The reaction N2H4(g) → N2H3* + H* (dissociative adsorption; N2H3 goes to the Al atom and H to the N atom) at two top atoms that face each other across a trough (bare Al and bare N) on clean AlN(10-10) (1.23 nm² cell) was studied in r2SCAN+rVV10, where its length of the newly formed N–Al bond in the product equals 1.90 Å and its length of the newly formed H–N bond in the product equals 1.03 Å.